DFT results

Calculations on Fe7Pd (I4/mmm) (on the lattice of Fe7Ni) with HSE12s yield a calculated band gap of 0.00 eV. With HSE06, we obtain for ordered SrMg0.25Zn0.75Ge (Pmm2) a calculated band gap of 0.00 eV. With rVV10, we obtain for C6H8Cl2N2Pd (P2/c) (under biaxial strain of +2% in the (010) plane) a calculated band gap of 1.21 eV. With M06-SX, we obtain for Pt7Cu (Fm-3m) a calculated band gap of 0.00 eV.